According to r2SCAN, Ta1 Ti2 Zn1 (P4/mmm, no. 123) has an elastic constant (C11) of 143 GPa, an elastic constant (C12) of 113 GPa, an elastic constant (C13) of 101 GPa, an elastic constant (C33) of 167 GPa, an elastic constant (C44) of 65.6 GPa and an elastic constant (C66) of 77.9 GPa.
According to r2SCAN, the 119Sn Mössbauer parameters of Ca1 O6 Ru1 Sn1 (P-31c, no. 163) has an isomer shift against CaSnO3 or SnO2 (Sn) of 0.28 mm/s, a quadrupole splitting (Sn) of -0.43 mm/s, a field gradient Vzz (Sn) of 5.15 ×10²¹ V/m² and a field gradient's asymmetry (Sn) of 0.00.
According to r2SCAN, changoite (Na2Zn(SO4)2·4H2O) has a shear modulus of 21.9 GPa, a Young's modulus of 55.3 GPa, a Poisson ratio of 0.27, a density of 2.55 g/cm³, a hydrostatic bulk modulus of 39.2 GPa and a universal anisotropy index of 0.29.
At the r2SCAN level, CaY (P3m1) shows a mean Bader charge (Ca) of 0.59 e and a mean Bader charge (Y) of -0.58 e.
At the r2SCAN level, Al1 La4 Mg1 Zn2 (R-3m, no. 166) shows a mean Bader basin volume (La) of 27.4 Å³, a mean Bader basin volume (Mg) of 23.6 Å³, a mean Bader basin volume (Zn) of 29.4 Å³ and a mean Bader basin volume (Al) of 32.4 Å³.
At the r2SCAN level, PtC10N2H8Br2Cl2 (P-1, no. 2) shows a r2SCAN gap without the coupling of 2.25 eV.
According to r2SCAN with spin–orbit coupling, Bi3 Cl2 K1 O4 (Amm2, no. 38) has a valence spin splitting of 23 meV, a conduction spin splitting of 280 meV and a conduction spin splitting coefficient α of 1.5 eV Å.
According to r2SCAN, BaNi2Sb2 (I4/mmm) has a resistivity times mean free path along worst axis of 18.5 ×10⁻¹⁶ Ω m².
According to r2SCAN, Al1 Ca1 Ni3 Zn1 (P2/m, no. 10) has a permittivity at 633 nm (ε1) of -5.7 and a permittivity at 633 nm (ε2) of 16.
According to r2SCAN, Ir2 Mg2 P1 (P4/mbm, no. 127) has a permittivity at 633 nm (ε1) of 7.4 and a permittivity at 633 nm (ε2) of 8.0.
According to r2SCAN, Al3 Au4 Sc2 (Cmce, no. 64) has a states at the Fermi level per eV per atom of its element (Sc 3d) of 0.80, a states at the Fermi level per eV per atom of its element (Au 5d) of 0.078 and a states at the Fermi level per eV per atom of its element (Al 3p) of 0.25.
According to r2SCAN, Al7 Cu4 Y3 (C2/m, no. 12) has an electrons per atom (filled shells, Y 4d) of 2.3, a band centre from the Fermi level (filled shells, Y 4d) of -2.23 eV, an electrons per atom (filled shells, Cu 3d) of 9.7, a band centre from the Fermi level (filled shells, Cu 3d) of -3.39 eV, an electrons per atom (filled shells, Al 3p) of 2.4 and a band centre from the Fermi level (filled shells, Al 3p) of -2.94 eV.
According to r2SCAN+U, Co1 F4 Tl1 (C2/c, no. 15) has a hole mass (at 18° from a) of 1.6 m_e, a hole mass (along b) of 1.8 m_e and a hole mass (at 18° from the normal to the ab plane) of 3.5 m_e.
According to r2SCAN, Li1 Na3 Se6 Zr2 (C2/m, no. 12) has a field gradient Vzz (Li) of 0.00 ×10²¹ V/m², a field gradient Vzz (Zr) of -0.55 ×10²¹ V/m², a field gradient's asymmetry (Zr) of 0.24, a quadrupole coupling size (Zr) of 2.32 MHz and a highest NQR line (Zr) of 0.689 MHz.
At the r2SCAN+rVV10 level, C22H32N12O10Zn (P-1, no. 2) shows a distance to the next valence band of 0.01 eV.
According to r2SCAN+rVV10, Cl6 Hg1 Tl1 U1 (P-31c, no. 163) has a mean Bader charge (Tl) of 0.81 e, a mean Bader charge (Hg) of 0.13 e, a mean Bader charge (U) of 2.47 e and a mean Bader charge (Cl) of -0.57 e.
At the r2SCAN level, Ag1 Ti5 (Cmmm, no. 65) shows a shear modulus of 45.9 GPa, a Young's modulus of 121 GPa, a Poisson ratio of 0.32, a density of 5.54 g/cm³, a hydrostatic bulk modulus of 114 GPa and a universal anisotropy index of 1.2.
At the r2SCAN level, Al2 Mg1 Y4 (R-3m, no. 166) shows a log moment slope with log volume of -0.10 and a hydrostatic bulk modulus of 50.8 GPa.
At the r2SCAN+rVV10 level, Rh2 Te4 Zn1 (Fd-3m, no. 227) shows an energy of formation of -0.43 eV/atom.
According to r2SCAN+U, Mn3 O6 W1 (R3, no. 146) has a field gradient Vzz (W) of 6.37 ×10²¹ V/m² and a field gradient's asymmetry (W) of 0.00.
At the r2SCAN level, BaCaPd2As2 (P-3m1) shows a volume of 23.7 Å³/atom.
According to r2SCAN+U+rVV10, Br12 Mo2 W1 (P-31m, no. 162) has an electron mass (in the ab plane) of 0.98 m_e.
According to r2SCAN, Al1 C1 Sc1 Zr2 (P4/mmm, no. 123) has an electrons per atom (filled shells, Sc 3d) of 1.8, a band centre from the Fermi level (filled shells, Sc 3d) of -2.16 eV, an electrons per atom (filled shells, Zr 4d) of 3.0, a band centre from the Fermi level (filled shells, Zr 4d) of -2.33 eV, an electrons per atom (filled shells, Al 3p) of 2.6 and a band centre from the Fermi level (filled shells, Al 3p) of -2.07 eV.
At the r2SCAN level, Al1 Co3 Y2 (P6_3/mmc, no. 194) shows a mean Bader charge (Y) of 1.45 e, a mean Bader charge (Co) of -0.96 e and a mean Bader charge (Al) of -0.04 e.